Computed values

At the r2SCAN on r2SCAN+rVV10 geometries level, a surface Ga atom (bonded to H and 3 N; level with the surface's top heavy atom; one of 9 alike) of GaN(0001), with H on three in four of the top Ga atoms (remark: the slab has an unscreened polarization field) shows a Q_Bader of Ga (ground state) of 1.44 e and a Bader atomic charge q(Ga) in the core-hole final state, hole charge counted of 1.76 e.

According to DD-PBE0, F_O in amorphous In-Ga-Zn-O (In:Ga:Zn = 2:1:3) (local environment of the original O: three In–O bonds (2.05, 2.28, 2.29 Å), one Zn–O bond (2.16 Å)) (remark: a learned potential made the glass; not checked against measurements; one site in one model) has an incorporation energy of ½F₂ into the O vacancy (initial charge 0, final charge +1, Fermi energy at the CBM, negative if exothermic) of -4.10 eV and an incorporation energy of ½F₂ into the O vacancy (initial charge +2, final charge +1, Fermi energy at the CBM, negative if exothermic) of -4.11 eV.

According to PBEsol on HSE06 geometries, the model's 4 Si atoms bonded to two Si, one N and one O in the Si in a stack of Si₄O₅N₂ on (001)-oriented Si (remark: atoms' shifts narrowly missed their lab check; one small model of the interface; the frozen core made Si's shifts 12% too large in test molecules) has a mean initial-state Si 2p binding energy shift relative to the average in the Si interior of 0.92 eV, a minimum initial-state Si 2p core-level shift relative to the mean line inside the Si of 0.77 eV and a maximum initial-state contribution to the Si 2p binding-energy shift relative to the average line in the Si interior of 1.12 eV.

According to rev-vdW-DF2, layer of Br adatoms on the (321) surface of Mo (surface cell area 1.11 nm²) has an E_form per adsorbate (mean, 8.1 nm⁻², Br₂(g) reference) of -2.61 eV, an E_form per adsorbate (mean, 9.0 nm⁻², Br₂(g) reference) of -2.43 eV and an E_form per adsorbate (mean, 10.8 nm⁻², Br₂(g) reference) of -2.18 eV.